Computed values

Experimentally, bulk PtCo (P4/mmm) has a band gap of 0 eV (metallic, no gap).
Q: What does GGA-PBEsol give for a PtCo(001) slab (space group I41/amd, tetragonal) (d_slab = 9.4 Å)?
A: The calculated band gap is 0.00 eV.

Q: What does GGA-PBEsol give for neutral Ga on the Te site (Ga(Te)) in GaY4TeSe2 (space group P2/m, monoclinic) (supercell size: 32 atoms, reference: pure elements)?
A: The formation energy is 1.79 eV.

As measured, InAgSe2 (I-42d) has a formation enthalpy of -241.8 kJ/mol.
Q: What does GGA-PBEsol give for orthorhombic InAgSe2?
A: The formation energy is -0.37 eV/atom.

Task: estimate the GGA-PBEsol result for substitutional Si on the Al site (Si(Al)) in AlMo6Ti (space group Pm-3, cubic) (site fraction 1/4).
Answer: density of states within about 0.4 eV of the Fermi level 0.688 states/eV per atom

Q: What does MS0 give for an AgLiSO4(100) slab (space group I-4, tetragonal) (d_slab = 7.6 Å) (remark: doubtful: it includes the strain energy of another functional's geometry)?
A: The surface energy is 0.32 J/m2.

Q: What does GGA-PBEsol give for a neutral Ru vacancy in CaRuB (space group P4/nmm) (24-atom cell, from the pure elements)?
A: The formation energy is 2.85 eV.

Task: estimate the LDA result for substitutional O on the N site (O(N)) in filled β-Mn-type Ni2Mo3N (site fraction 1/4) (remark: doubtful: it includes the strain energy of another functional's geometry).
Answer: substitution energy -0.54 eV

Task: estimate the r2SCAN+rVV10 result for substitutional S on the O site (S(O)) (site 1 of 3) in Cr2ScRbO8 (space group C2/m, monoclinic) (site fraction 1/24).
Answer: calculated widest gap near the Fermi level 1.970 eV and calculated gap between filled and empty levels 1.970 eV